DFT results

polar orthorhombic ZrO2 was studied in DFT (r2SCAN), where its orientationally averaged effective hole mass (harmonic average) equals 1.930 m_0.

AgC4N3 (space group Ima2) (+1.6% biaxial strain in the (010) plane, other dimensions held) was studied in rev-vdW-DF2, where its orientationally averaged effective hole mass (harmonic average) equals 5.289 m_0, its strain-induced change in total energy equals 2.306 meV atom⁻¹ and its average in-plane stress (σ_xx + σ_yy)/2 (tensile > 0) equals 1.730 GPa.

Li2MgGeTe4 (space group I-4) was studied in DFT (r2SCAN), where its orientationally averaged effective hole mass (harmonic average) equals 0.435 m_0.

Within DFT (r2SCAN), Na3CrO8 (space group #121) is found to have an orientationally averaged effective hole mass (harmonic average) of 3.153 m_0 and a highest spin moment of any atom of 1.293 μ_B.

NaCrTe2 (space group R-3m) was studied in hybrid DFT (HSE06) (remark: doubtful: the gap is so narrow that the bands may be inverted), where its orientationally averaged effective hole mass (harmonic average) equals 0.393 m_0.

Sr2AlNbO6 (space group Fm-3m) (+2.25% biaxial strain in the (111) plane) was studied in DFT (r2SCAN) (remark: doubtful: the result may have an error that comes from the set-up or the analysis), where its orientationally averaged effective hole mass (harmonic average) equals 1.259 m_0.

Within DFT (PBEsol), Bi2CN2O2 (space group #164) is found to have an orientationally averaged effective hole mass (harmonic average) of 0.976 m_0.

Mg2SeS (space group P-4m2) (-1% uniaxial strain along [100]) was studied in DFT (r2SCAN) (remark: doubtful), where its orientationally averaged effective hole mass (harmonic average) equals 0.682 m_0.

Within TASK, HfRuBr6 (space group #162) (remark: doubtful) is found to have an orientationally averaged effective hole mass (harmonic average) of 6.771 m_0.

Within DFT (r2SCAN), Na2InBiI6 (space group R3) (+1% biaxial strain in the (0001) plane, other dimensions held) is found to have an orientationally averaged effective hole mass (harmonic average) of 0.480 m_0.

SiGe5N8 (space group #6) (+3.6% [001]/[010] shear strain) was studied in hybrid DFT (HSE06) (remark: doubtful: two programs disagree under PBEsol), where its orientationally averaged effective hole mass (harmonic average) equals 7.736 m_0.

CS2 (space group #136) was studied in DFT (LDA) (remark: doubtful), where its orientationally averaged effective hole mass (harmonic average) equals 0.929 m_0.

Within DFT (PBEsol), MgCdZn2O4 (space group R3m) (+3% biaxial strain in the (11-20) plane, other dimensions held) (remark: doubtful: the gap is so narrow that the bands may be inverted) is found to have an orientationally averaged effective hole mass (harmonic average) of 0.364 m_0.

Mg2GeS4 (space group #227) was studied in TASK, where its orientationally averaged effective hole mass (harmonic average) equals 0.526 m_0.

In2AlGaSe6 (space group #160) (-0.75% uniaxial deformation along [11-20]) was studied in rev-vdW-DF2, where its orientationally averaged effective hole mass (harmonic average) equals 0.671 m_0, its strain-induced change in total energy equals 0.353 meV atom⁻¹ and its tension-positive uniaxial stress equals -0.547 GPa.

Within MS1, C4H5NO3 (space group #19) (pressure: 2 GPa) (remark: doubtful) is found to have an orientationally averaged effective hole mass (harmonic average) of 6.520 m_0.

AlAsO4 (space group #20) ((001) plane strained biaxially by -1%) was studied in DFT (PBEsol), where its orientationally averaged effective hole mass (harmonic average) equals 2.689 m_0, its strain-induced change in total energy equals 0.683 meV atom⁻¹ and its average in-plane stress (σ_xx + σ_yy)/2 (tensile > 0) equals -0.380 GPa.

NaLiHgTe2 (space group #119) was studied in MS0, where its orientationally averaged effective hole mass (harmonic average) equals 0.123 m_0.

Within DFT (LDA), CH3N3O2S (space group P-1) (+2% uniaxial strain along [001]) is found to have an orientationally averaged effective hole mass (harmonic average) of 5.033 m_0.

Within hybrid DFT (HSE06), MgLu2O4 (space group #64) (remark: doubtful) is found to have an orientationally averaged effective hole mass (harmonic average) of 1.054 m_0.

MgInAsSe (space group #160) was studied in DFT (r2SCAN), where its orientationally averaged effective hole mass (harmonic average) equals 0.183 m_0, its modulus of rigidity (Hill average) equals 22.49 GPa, its Hill-averaged Young's modulus equals 59.08 GPa, its C11 equals 93.19 GPa and its C12 equals 39.01 GPa.

Cd3Zn5S6Te2 (space group #156) was studied in r2SCAN+D3(BJ)-ATM, where its orientationally averaged effective hole mass (harmonic average) equals 0.338 m_0.

Within DFT (r2SCAN), SnMn3STe3 (space group #156) is found to have an orientationally averaged effective hole mass (harmonic average) of 0.431 m_0 and a highest spin moment of any atom of 4.489 μ_B.

Within DFT (PBEsol), ScInAlN3 (space group #156) (-2.4% uniaxial deformation along [0001]) is found to have an orientationally averaged effective hole mass (harmonic average) of 0.541 m_0, a strain-induced change in total energy of 2.850 meV atom⁻¹ and a tension-positive uniaxial stress of -2.559 GPa.

Within SCAN, HCl (space group #62) (pressure: 3 GPa) is found to have an orientationally averaged effective hole mass (harmonic average) of 1.257 m_0.

Within vdW-DF-cx, delafossite CuInO2 (space group R-3m) (remark: doubtful) is found to have an orientationally averaged effective hole mass (harmonic average) of 3.454 m_0.

Within rVV10, C8H5ClAs4 (space group #2) is found to have an orientationally averaged effective hole mass (harmonic average) of 1.872 m_0.

Within DFT (PBEsol), CsIn4I5 (space group #166) is found to have an orientationally averaged effective hole mass (harmonic average) of 0.474 m_0, a modulus of rigidity (Hill average) of 6.39 GPa, a Hill-averaged Young's modulus of 16.95 GPa, a C11 of 24.60 GPa and a C12 of 9.00 GPa.

Sr2TeSe2 (space group I4/mmm) (at 1 GPa) was studied in rMS-RPBEl, where its orientationally averaged effective hole mass (harmonic average) equals 0.604 m_0.

Within rSCAN, C12H6N2O2S2 (space group P21/c) (at 4 GPa) (remark: doubtful) is found to have an orientationally averaged effective hole mass (harmonic average) of 2.573 m_0.

LaTaN2O (space group #154) was studied in DFT (LDA), where its orientationally averaged effective hole mass (harmonic average) equals 1.121 m_0.

Within DFT (r2SCAN), BaSiCl6 (space group #225) (remark: doubtful) is found to have an orientationally averaged effective hole mass (harmonic average) of 3.027 m_0.